Relaxed structures from a DFT study of a vacancy of Ga next to a vacancy of Sb in GaSb (F-43m)

They can include metastable forms, forms that only their symmetry keeps from distorting, and reference structures, such as a clean host or a free molecule. Many lattices were held, and may come from another functional. Learned potentials proposed many of the starting structures, and made any amorphous part.

A supercell with the defect (107 Ga and 107 Sb atoms), relaxed in r2SCAN:
214
Lattice="0.0002 0 -18.3959 18.3976 0 -0.0002 0 -18.3979 0" pbc="T T T"
Ga 12.295 -18.391 -18.386
Ga 9.208 -15.336 -18.392
Ga 6.129 -12.269 -18.384
Ga 18.391 -12.295 -18.386
Ga 3.071 -9.224 -18.378
Ga 9.213 -9.212 -18.384
Ga 15.336 -9.208 -18.393
Ga 6.164 -6.164 -18.368
Ga 12.27 -6.128 -18.384
Ga 9.224 -3.07 -18.378
Ga 2.951 -15.35 -18.261
Ga 15.351 -2.95 -18.262
Ga 3.37 -3.37 -18.032
Sb 1.341 -17.059 -17.082
Sb 17.059 -1.341 -17.082
Sb 7.66 -16.857 -16.857
Sb 13.843 -16.87 -16.868
Sb 4.592 -13.795 -16.86
Sb 10.743 -13.805 -16.861
Sb 16.87 -13.843 -16.868
Sb 1.526 -10.746 -16.858
Sb 7.668 -10.736 -16.858
Sb 13.805 -10.743 -16.861
Sb 4.595 -7.672 -16.854
Sb 10.736 -7.668 -16.858
Sb 16.857 -7.66 -16.857
Sb 7.672 -4.594 -16.854
Sb 13.796 -4.591 -16.86
Sb 10.746 -1.526 -16.859
Sb 1.444 -4.605 -16.79
Sb 4.605 -1.444 -16.79
Ga 2.938 -18.254 -15.361
Ga 0.081 -15.423 -15.423
Ga 18.254 -2.938 -15.361
Ga 15.423 -0.08 -15.423
Ga 9.206 -18.395 -15.334
Ga 12.294 -15.351 -15.348
Ga 6.121 -15.323 -15.322
Ga 3.065 -12.272 -15.317
Ga 9.209 -12.272 -15.33
Ga 15.351 -12.294 -15.348
Ga 6.138 -9.205 -15.32
Ga 12.272 -9.208 -15.33
Ga 18.395 -9.206 -15.334
Ga 3.067 -6.146 -15.306
Ga 9.206 -6.138 -15.32
Ga 15.323 -6.12 -15.322
Ga 6.146 -3.067 -15.306
Ga 12.272 -3.065 -15.317
Sb 4.587 -16.86 -13.802
Sb 10.742 -16.862 -13.805
Sb 16.869 -16.869 -13.849
Sb 1.519 -13.828 -13.83
Sb 7.67 -13.798 -13.798
Sb 13.803 -13.803 -13.805
Sb 4.598 -10.731 -13.792
Sb 10.735 -10.735 -13.796
Sb 16.862 -10.741 -13.805
Sb 1.522 -7.673 -13.787
Sb 7.665 -7.665 -13.792
Sb 13.799 -7.67 -13.797
Sb 4.591 -4.591 -13.787
Sb 10.731 -4.597 -13.792
Sb 16.86 -4.586 -13.802
Sb 1.519 -1.519 -13.828
Sb 7.674 -1.522 -13.788
Sb 13.828 -1.519 -13.83
Ga 6.123 -18.384 -12.272
Ga 18.387 -18.387 -12.295
Ga 15.35 -15.35 -12.296
Ga 3.064 -15.318 -12.273
Ga 9.208 -15.332 -12.269
Ga 0.007 -12.287 -12.287
Ga 6.137 -12.265 -12.264
Ga 12.274 -12.273 -12.271
Ga 3.068 -9.2 -12.258
Ga 9.203 -9.202 -12.263
Ga 15.333 -9.207 -12.269
Ga 6.132 -6.131 -12.262
Ga 12.266 -6.137 -12.264
Ga 18.384 -6.123 -12.272
Ga 9.201 -3.068 -12.258
Ga 15.318 -3.063 -12.273
Ga 3.04 -3.04 -12.281
Ga 12.287 -0.006 -12.287
Sb 1.523 -16.858 -10.748
Sb 7.666 -16.861 -10.737
Sb 13.803 -16.861 -10.746
Sb 4.597 -13.792 -10.733
Sb 10.735 -13.797 -10.734
Sb 16.861 -13.803 -10.746
Sb 1.527 -10.739 -10.742
Sb 7.666 -10.73 -10.73
Sb 13.798 -10.734 -10.734
Sb 4.596 -7.66 -10.728
Sb 10.731 -7.665 -10.73
Sb 16.861 -7.665 -10.737
Sb 1.528 -4.594 -10.743
Sb 7.661 -4.596 -10.728
Sb 13.793 -4.597 -10.733
Sb 4.594 -1.528 -10.744
Sb 10.739 -1.526 -10.742
Sb 16.858 -1.523 -10.749
Ga 3.067 -18.379 -9.223
Ga 9.209 -18.386 -9.208
Ga 15.333 -18.393 -9.208
Ga 6.137 -15.322 -9.205
Ga 12.272 -15.332 -9.206
Ga 18.394 -15.333 -9.208
Ga 3.068 -12.257 -9.202
Ga 9.203 -12.264 -9.201
Ga 15.333 -12.272 -9.206
Ga 6.132 -9.197 -9.198
Ga 12.265 -9.203 -9.201
Ga 18.387 -9.208 -9.208
Ga 3.056 -6.124 -9.205
Ga 9.197 -6.132 -9.198
Ga 15.322 -6.137 -9.205
Ga 6.124 -3.056 -9.205
Ga 12.258 -3.068 -9.203
Ga 18.379 -3.067 -9.224
Sb 4.592 -16.855 -7.672
Sb 10.737 -16.861 -7.667
Sb 16.854 -16.854 -7.665
Sb 1.52 -13.784 -7.678
Sb 7.666 -13.794 -7.666
Sb 13.8 -13.799 -7.67
Sb 4.597 -10.726 -7.663
Sb 10.731 -10.731 -7.665
Sb 16.861 -10.737 -7.667
Sb 1.534 -7.674 -7.677
Sb 7.663 -7.662 -7.663
Sb 13.794 -7.666 -7.666
Sb 4.596 -4.596 -7.667
Sb 10.727 -4.597 -7.663
Sb 16.855 -4.592 -7.673
Sb 1.523 -1.523 -7.704
Sb 7.675 -1.534 -7.677
Sb 13.785 -1.52 -7.678
Ga 6.159 -18.371 -6.159
Ga 18.371 -6.158 -6.159
Ga 3.045 -3.044 -6.176
Ga 0.009 -0.008 -6.163
Ga 12.272 -18.385 -6.123
Ga 3.067 -15.303 -6.149
Ga 9.207 -15.323 -6.136
Ga 15.324 -15.324 -6.116
Ga 6.133 -12.262 -6.133
Ga 12.267 -12.267 -6.135
Ga 18.385 -12.272 -6.123
Ga 3.058 -9.203 -6.126
Ga 9.198 -9.198 -6.131
Ga 15.323 -9.207 -6.136
Ga 6.129 -6.129 -6.13
Ga 12.262 -6.134 -6.133
Ga 9.203 -3.058 -6.127
Ga 15.303 -3.067 -6.149
Sb 7.672 -16.856 -4.595
Sb 13.804 -16.865 -4.586
Sb 1.444 -16.787 -4.61
Sb 4.593 -13.785 -4.595
Sb 10.735 -13.795 -4.596
Sb 16.865 -13.804 -4.586
Sb 1.53 -10.74 -4.598
Sb 7.664 -10.729 -4.597
Sb 13.795 -10.735 -4.596
Sb 4.599 -7.666 -4.598
Sb 10.729 -7.664 -4.597
Sb 16.856 -7.672 -4.595
Sb 1.559 -4.62 -4.619
Sb 7.666 -4.599 -4.598
Sb 13.785 -4.593 -4.595
Sb 4.62 -1.558 -4.619
Sb 10.74 -1.53 -4.599
Sb 16.787 -1.444 -4.611
Ga 3.365 -18.032 -3.37
Ga 18.032 -3.364 -3.37
Ga 9.224 -18.381 -3.068
Ga 6.148 -15.305 -3.07
Ga 12.277 -15.321 -3.061
Ga 9.205 -12.26 -3.067
Ga 15.321 -12.277 -3.061
Ga 6.128 -9.205 -3.057
Ga 12.26 -9.205 -3.067
Ga 18.381 -9.223 -3.068
Ga 9.205 -6.128 -3.057
Ga 15.305 -6.148 -3.07
Ga 3.045 -12.276 -3.045
Ga 3.047 -6.177 -3.045
Ga 6.177 -3.046 -3.045
Ga 12.275 -3.045 -3.046
Ga 15.361 -18.263 -2.937
Ga 18.263 -15.361 -2.937
Sb 4.626 -4.626 -1.558
Sb 10.748 -16.861 -1.525
Sb 4.607 -16.788 -1.45
Sb 1.527 -13.819 -1.527
Sb 7.676 -13.787 -1.522
Sb 13.834 -13.834 -1.516
Sb 4.598 -10.74 -1.531
Sb 10.744 -10.744 -1.524
Sb 16.861 -10.748 -1.526
Sb 1.527 -7.704 -1.525
Sb 7.679 -7.679 -1.533
Sb 13.787 -7.677 -1.522
Sb 10.74 -4.598 -1.531
Sb 16.788 -4.607 -1.451
Sb 7.704 -1.526 -1.526
Sb 13.819 -1.526 -1.527
Sb 17.079 -17.079 -1.328
Ga 15.428 -15.428 -0.072
Ga 12.292 -12.292 -0.005
Ga 0.012 -6.16 -0.013
Ga 6.161 -0.011 -0.014
